First-principles data

According to r²SCAN, Hg$_{3}$Pd$_{6}$Mg$_{3}$LaSr$_{2}$ (space group F222) has a N(E) within ~0.4 eV of E$_{F}$ of 0.402 states/eV per atom and an enthalpy of mixing ΔH$_{mix}$ from the I-4m2 end members SrMgPd$_{2}$Hg and LaMgPd$_{2}$Hg of 4.365 meV atom⁻¹.

According to GGA-PBEsol, the (11-20) surface of LiCl (space group P63/mmc) (10.6 Å film) has an E$_{vac}$ − E$_{VBM}$ of 7.8 eV.

At the HSE level, a (001)-oriented surface of Pt$_{4}$Rh$_{5}$ (space group I4/mmm) (slab thickness = 3.8 Å) shows a N(E) within ~0.2 eV of E$_{F}$ of 1.070 states/eV per atom.

According to rMS-RPBEl, the neutral vanadium vacancy (Vac$_{\mathrm{V}}$) (site 1 of 4) in AlV$_{15}$ (space group Pm-3m) (32-atom supercell) has a N(E) within ~0.4 eV of E$_{F}$ of 1.405 states/eV per atom.